Within HSE06, Li6Sn2SiF18 (space group P3) is found to have a formation energy from the elements of -2.98 eV/atom. Pt3SeS5 (space group Cm) was studied in LDA (remark: doubtful: it includes the strain energy of another functional's geometry), where its formation energy from the elements equals -0.51 eV/atom.